Computed values

Formula & Space group & System & Method & Remark & Result \\
\hline
aluminium arsenide (AlAs) & No. 216 & Al primary knock-on atom (PKA), 17.2 eV PKA bonded to 4 As, 144-atom supercell, 0 K, recoil along [1 1 0.17], 28° from the direction to a bonded neighbor, impact parameter 0.5 Å relative to the Al atom 4.0 Å ahead, single trajectory & r2SCAN molecular dynamics & - & kinetic energy of the primary knock-on atom at 4.09 fs 15.95 eV; kinetic energy of the primary knock-on atom at 5.14 fs 15.14 eV; kinetic energy of the primary knock-on atom at 7.34 fs 12.73 eV; kinetic energy of the primary knock-on atom at 11.14 fs 8.23 eV; kinetic energy of the primary knock-on atom at 17.21 fs 8.26 eV; kinetic energy of the primary knock-on atom at 24.36 fs 8.58 eV \\
a single W adatom at a close-packed step of Ta(110) & - & - & r2SCAN+rVV10 & this method missed its lab check on barriers; the program warned about an electronic state; the slab's magnetism may be an artefact & upper-terrace diffusion barrier (hopping) 0.744 eV; E_hop for descent over the step (from the upper edge) 2.467 eV; step-descent barrier by exchange, from the upper step edge 0.238 eV \\
β-phase Si3N4(0001) with surface densities of 6.0 nm⁻² for fluorine and 6.0 nm⁻² for NH & - & etch step (*N)2(*NH)SiF + Cl(g) → (*N)2SiClF + *NH• (Cl• breaking the Si-N back bond (to *NH), from the Si side), A = 1.50 nm² per surface cell & r2SCAN+rVV10 & this method missed its lab check on barriers; a higher saddle may lie on the way; a lower path may exist; any barrier to the etchant's arrival is left out; other bonds change too; semilocal DFT tends to lower or remove radicals' barriers; the saddle covers only a later part of the step; the saddle covers only part of the step; the saddle may be that of another motion & backward reaction barrier 0.32 eV \\
Ge–H bond oxidation in Ge(GeH3)F2-H (germanium cluster model) by aqueous peracetic acid (PAA) & - & etchant conc. 1 M, 3 added explicit waters, alternate to the lowest path located, single-step oxidation mechanism & ωB97M-V/SMD//B3LYP-D4 & this method missed its lab check; probably too high, as this functional overestimates saddles with a long O-O bond; ωB97M-V's barriers for Ge and SiGe are far above those from measured etch rates & overall free-energy barrier ΔG‡ (25 °C, largest climb from the reactants or any earlier minimum) 138.7 kJ/mol \\